Computed values

DFT-r2SCAN run on Sc3HfAl8 (space group P3m1) finished: resistivity times mean free path along worst axis = 31.5 ×10⁻¹⁶ Ω m²
DFT-r2SCAN run on Ga12PdLu4 (space group Im-3m, No. 229) finished: shear modulus = 57.8 GPa, Young's modulus = 143 GPa, Poisson ratio = 0.24, density = 9.02 g/cm³, hydrostatic bulk modulus = 90.5 GPa, universal anisotropy index = 0.00
DFT-r2SCAN run on Ag3Sr2Ge (space group Pmm2, No. 25) finished: nearest neighbours (Ag–Ge) = 2.62 Å, nearest neighbours (Ag–Ag) = 2.78 Å, nearest neighbours (Sr–Ag) = 3.26 Å, nearest neighbours (Sr–Ge) = 3.31 Å
DFT-r2SCAN run on Cu5PS4Cl2 (space group Amm2, No. 38) finished: volume = 17.1 Å³ per atom
r2SCAN + SOC run on WMnCu6Se8 (space group P-4m2, No. 115) finished: magnetic anisotropy constant = -0.10 MJ/m³, magnetic anisotropy energy = -0.22 meV per magnetic atom, spin magnetisation = 0.10 T
DFT-r2SCAN run on Ag2Au3 (space group I4/mmm) finished: interband ε2 (0.5 eV) = 23, interband ε2 (0.75 eV) = 25, interband ε2 (1 eV) = 13, interband ε2 (1.25 eV) = 5.0, interband ε2 (1.5 eV) = 2.6, interband ε2 (2 eV) = 1.1
r2SCAN+U run on CoCuF5 (space group C2/c, No. 15) finished: energy above hull = 16 meV/atom, density = 4.12 g/cm³
DFT-r2SCAN run on Mo6Ta2Ti (space group P-31m, No. 162) finished: energy of formation = -0.12 eV per atom
r2SCAN+rVV10 run on YbCsI3 (space group Pnma, No. 62) finished: electron mass (along b) = 0.45 m_e, electron mass (along c) = 0.82 m_e, electron mass (along a) = 0.84 m_e
DFT-r2SCAN run on NiCuZnAl (space group P4mm) finished: quadrupole coupling size (Cu) = 4.33 MHz, highest NQR line (Cu) = 2.17 MHz, field gradient Vzz (Zn) = -0.10 ×10²¹ V/m², field gradient's asymmetry (Zn) = 0.00, quadrupole coupling size (Zn) = 0.305 MHz, highest NQR line (Zn) = 0.092 MHz
r2SCAN+rVV10 run on Cs3Ce3PuSe8 (space group R-3m) finished: plasma frequency = 0.17 eV, rms Fermi velocity = 0.16 ×10⁵ m/s, resistivity times mean free path = 308 ×10⁻¹⁶ Ω m², lowest plasma frequency = 0.02 eV, highest plasma frequency = 0.21 eV, resistivity times mean free path along best axis = 208 ×10⁻¹⁶ Ω m²
r2SCAN+rVV10 run on Sn2SrTe4 (space group Cmcm, No. 63) finished: permittivity at 633 nm (ε1) = 10, permittivity at 633 nm (ε2) = 15